Computed values

Q: What does PBEsol give for V₃ZnC₂ (P6₃/mmc, hexagonal) (remark: without LO-TO splitting)?
A: The highest phonon wavenumber at q = 0 (without LO–TO splitting) is 710 cm-1.

Q: What does rVV10 give for Hf2Se3Te (Cm) (at 8 GPa)?
A: The density of states N(E) averaged over approximately EF ± 0.2 eV is 0.180 states/eV per atom.